Simulation summary

At the PBE0 level, orthorhombic Ga4BPAs4 (Imm2) shows a calculated smallest direct gap of 1.623 eV.